Simulation summary

CaMg5As4 (P-3m1)
functional: HSE
computed band-gap energy: 1.65 eV

Zr3Te2 (I4/mmm), +3% biaxial strain in the (001) plane, other dimensions held
functional: rev-vdW-DF2
computed band-gap energy: 0.00 eV

trigonal Bi2CoO6 (P-31m)
functional: HSE
remark: doubtful
computed band-gap energy: 0.36 eV

YCuSi (P4/nmm)
functional: HSE12
computed band-gap energy: 0.00 eV

triclinic ordered Hf0.5Ti0.5Se2 (P-1)
functional: HSEsol
remark: doubtful: the cells may differ in a second way, such as a distortion that only some of them made, so their differences needn't come from the stated change
computed band-gap energy: 0.40 eV

orthorhombic SnTl2BeTe4 (Fmm2)
functional: HSE
computed band-gap energy: 0.30 eV

orthorhombic PtNiPdSi2 (Pmc2_1), (100) in-plane biaxial strain of -1.2%
functional: HSE12s+SOC
computed band-gap energy: 0.00 eV

hexagonal Co6TiGe6 (P6/mmm)
functional: PBEsol+DMFT
computed band-gap energy: 0.00 eV